Computed values

monoclinic C₆F₄I₂ in P2₁/c, at p = 1.5 GPa
functional: HSE06+D3
computed band gap: 4.04 eV

zinc-blende magnesium telluride, at p = 4.5 GPa
functional: MGGAC
electron effective mass: 0.37 electron masses